Calculated properties

Compound; Space group; Case; Method; Work function [eV]
perovskite-type Sc3InB; -; (110) surface plane; r2SCAN; 2.87
N3 Sc2 Ti1; P-3m1; (01-12) surface plane; r2SCAN; 2.47
Ag9 Au6 K1 Rb2; P6/mmm; (10-11) surface plane; r2SCAN; 3.44
P5 Sc4 Zr1; P63/mmc; (10-10) surface plane; r2SCAN; 3.98
Cu11 Pd2 Zn7; P4/mmm; (113) surface plane; r2SCAN; 4.61
Al3 Zn1; Pm-3m; (111) surface plane; r2SCAN; 4.00
Al1 Sr2; C2/m; (100) surface plane; r2SCAN; 2.72
Ir2 Os1 Ti1; P4/mmm; (111) surface plane; r2SCAN; 4.97
ScCuAu; Cmcm; (001) surface; r²SCAN+rVV10; 4.20
Cu3 Ge1 S4; Pmn21; (120) surface plane; r²SCAN+rVV10; 5.66
F2 Na3; R-3m; (0001) surface plane; r2SCAN; 3.65
S4 Sc5 Si1; I4/m; (310) surface plane; r2SCAN; 3.09
Al1 Ge5 Ni3 Zn1; Immm; (211) surface plane, without spin polarization; PBEsol; 4.48
Ru2 Ta1 Ti1; Fm-3m; (110) surface plane; PBEsol; 4.61
Nb5AlSb2; I4/mcm; (101) surface; r²SCAN+rVV10; 4.15
Hf1 Mo1 V1; Imma; (121) surface plane; r2SCAN; 3.86